Computed values

## beta-Si$_3$N$_4$ (space group P6$_3$/m, hexagonal), N vacancy defect complexed with a C dopant on a Si site, on the N site with 3 Si neighbours at a mean 1.74 Å, net spin 0 μB at charge -1 and 1 μB at charge -2, in a metastable form at charge -1
HSE06 results
ΔQ (-1/-2): 1.01 amu^½ Å
largest atom displacement on changing charge state, -1/-2: 0.11 Å